Computed values

| compound | space group | case | theory | ε(0) |
|---|---|---|---|---|
| Li6PO5Br | F-43m | on the lattice of Li6PO5Cl | r2SCAN+D4 | 8.8 |
| LaHfBiO6 | P312 | - | PBEsol | 19.9 |
| MgHfSiO5 | Cc, no. 9 | at 8 GPa | r2SCAN | 10.0 |
| Na3Ag2AuF6 | C2/m, no. 12 | -1.6% biaxial strain in the (001) plane | r2SCAN | 5.4 |